Computed values

rev-vdW-DF2 run on Bi₂S₃Sb₂Se₂Te (Pm) finished: heat of formation = -0.3 eV atom⁻¹
DFT (r2SCAN) run on Al₂AsIn₄N₄P (Cm) finished: heat of formation = -0.4 eV atom⁻¹
DFT-PBEsol run on Zr4AgCu (C2/m) finished: heat of formation = -0.1 eV atom⁻¹
DFT-PBEsol run on CdFe₂HfRe₂ (Pm) finished: heat of formation = 0.0 eV atom⁻¹
DFT-PBE run on IrSi₂Ti (Pmc2₁) finished: heat of formation = -0.5 eV atom⁻¹
MACE-MPA-0 (machine-learned potential) run on Cd2In3AlO8 (R-3m) finished: heat of formation = -1.8 eV atom⁻¹
rSCAN run on LiO₂Sc (P4₁2₁2) (remark: doubtful: it includes the strain energy of another functional's geometry) finished: heat of formation = -3.1 eV atom⁻¹
DFT-PBEsol run on PdPtTe₂ (R3m) (remark: doubtful) finished: heat of formation = -0.3 eV atom⁻¹